DFT results

crystal & symmetry & case & theory & remark & result \\
\hline
monoclinic Ru$_{2}$Ni$_{2}$Sr$_{2}$Si$_{3}$Ge & C2, no. 5 & -1.5% biaxial strain in the (001) plane & r2SCAN+rVV10 & - & atomic volume 17.0 Å³ per atom \\
triclinic Sb$_{3}$AsN$_{4}$O$_{4}$ & P1, no. 1 & - & DFT (LDA) & - & directionally averaged hole effective mass (harmonic mean) 2.211 m_0 \\
monoclinic Ag$_{3}$SbTe$_{4}$ & C2/m, no. 12 & - & MACE-MPA-0 (machine-learned potential) & - & E$_{f}$ -0.08 eV atom⁻¹ \\
orthorhombic CuIrZr & Cmcm, no. 63 & at 5 GPa & DFT-r2SCAN & - & maximum distance from Zr to its first-shell neighbors 3.348 Å; change in cell volume -2.516 % \\
rhombohedral BiLiS$_{2}$ & R-3m, no. 166 & -0.75% biaxial strain in the (0001) plane & evGW@r2SCAN & - & calculated minimum direct band gap 2.275 eV \\
trigonal Ga$_{3}$Sr$_{3}$Ge$_{2}$SbO$_{14}$ & P321, no. 150 & +3% biaxial strain in the (0001) plane & DFT-r2SCAN & - & E(ε) − E(0) 12.15 meV/atom; mean in-plane stress σ$_{∥}$ (positive = tensile) 4.595 GPa \\
monoclinic Ga$_{2}$Mg$_{4}$AsPN$_{8}$ & Pm, no. 6 & - & DFT-PBEsol & - & static dielectric constant ε$_{0}$ 9.3 \\
RbKIn2PbSn & Imm2 & - & DFT (LDA) & doubtful: it includes the strain energy of another functional's geometry & E$_{f}$ -0.24 eV atom⁻¹ \\
orthorhombic Fe$_{4}$Y$_{2}$Si$_{3}$Ge & Amm2, no. 38 & - & DFT-r2SCAN & - & E$_{f}$ -0.45 eV atom⁻¹ \\
rhombohedral ordered PbGe$_{0.75}$Sn$_{0.25}$ & R3m, no. 160 & - & rev-vdW-DF2 & - & wavenumber of the lowest-lying optical phonon at the Brillouin zone centre (negative if imaginary) 15.66 cm⁻¹ \\
CaScZn4 & Pmmm & -2% biaxial strain in the (001) plane & vdW-DF2 & - & atomic volume 20.0 Å³ per atom \\
rhombohedral CdMgSTe & R3m, no. 160 & - & PET-OMAD-S (machine-learned potential) & without LO-TO splitting & top zone-centre optical mode 272 cm⁻¹ \\
tetragonal SnAl$_{7}$Ba$_{2}$ & P-4m2, no. 115 & - & PET-OMat-S (machine-learned potential) & - & E$_{f}$ -0.25 eV atom⁻¹ \\
YAsO2S & P3m1 & - & MACE-MPA-0+D3(BJ) (machine-learned potential) & - & atomic volume 15.2 Å³ per atom \\
monoclinic ScBr$_{2}$I & C2/m, no. 12 & - & HSE06+D3 & - & calculated electronic band gap 3.67 eV \\
rhombohedral SiBiSe$_{3}$ & R-3, no. 148 & - & BEEF-vdW & - & effective mass of electrons 0.20 m_0 \\
1T-VSe$_{2}$ & P-3m1, no. 164 & +2% uniaxial strain along [0001] & AM05+SOC & - & mean density of states in a window of roughly ±0.2 eV centred on E$_{F}$ 0.618 states/eV per atom; maximum local spin moment 0.630 μB; highest atom-resolved orbital moment m$_{L}$ in absolute value 0.006 μB \\
K2TlVSe4 & I-42m & - & LMBJ & - & calculated minimum direct band gap 1.801 eV \\
tetragonal Zn$_{4}$Cu$_{6}$VTa & I4/mmm, no. 139 & +1.2% shear strain between [110] and [001] & DFT-PBEsol & - & mean density of states in a window of roughly ±0.4 eV centred on E$_{F}$ 0.488 states/eV per atom; E(ε) − E(0) 0.566 meV/atom; shear stress component 1.200 GPa \\
tetragonal Al$_{2}$InP$_{2}$Sb & I-4m2, no. 119 & - & DFT-PBEsol & - & C$_{13}$ 51.35 GPa; C$_{33}$ 98.61 GPa; C$_{44}$ 44.83 GPa; VRH Poisson's ratio 0.279; empirical-model Hv 5.283 GPa; speed of sound (longitudinal, polycrystalline) 5.377 km s⁻¹ \\
rhombohedral InYCO & R-3m, no. 166 & - & DFT-PBEsol & - & directionally averaged hole effective mass (harmonic mean) 0.252 m_0; isotropic shear modulus μ (Hill approximation) 73.74 GPa; VRH Young's modulus 187.5 GPa; C$_{11}$ 271.5 GPa; C$_{12}$ 71.16 GPa \\
RhAl & P2/m & - & N12 & - & mean density of states in a window of roughly ±0.2 eV centred on E$_{F}$ 0.574 states/eV per atom \\
monoclinic Sb$_{3}$GaSe$_{2}$S$_{2}$Te$_{2}$ & Cm, no. 8 & - & r2SCAN+D3(BJ) & doubtful & static dielectric constant ε$_{0}$ 48.2 \\
hexagonal LiCsS & P-6m2, no. 187 & - & PBEsol+D3(BJ) & - & C$_{33}$ 60.11 GPa; C$_{44}$ 17.57 GPa; VRH Poisson's ratio 0.245; speed of sound (longitudinal, polycrystalline) 3.825 km s⁻¹; polycrystalline shear wave velocity 2.222 km s⁻¹; Debye temperature from elastic wave velocities 250.3 K \\